Computed values

crystal & symmetry & system & functional & remark & result \\
\hline
C2 Ge1 Pb1 & #115 & - & PET-OMAD-S (machine-learned potential) & - & shear modulus (Hill average) 78.79 GPa; Young's modulus (Hill average) 197.3 GPa; elastic constant C11 268.6 GPa; elastic constant C12 36.67 GPa; elastic constant C13 91.16 GPa; elastic constant C33 217.3 GPa \\
Au2PbPSb & Amm2 & +4.5% biaxial strain in the (001) plane & WC & - & density of states within about 0.2 eV of the Fermi level 0.463 states/eV per atom \\
Nb3 Si4 Zr1 & #25 & - & PET-MAD-S 1.6 (machine-learned potential) & without LO-TO splitting & top optical phonon 391 cm-1 \\
As1 I1 Pd1 Pt1 & #156 & - & DFT (PBE) & doubtful & lattice constant c 6.684 Å \\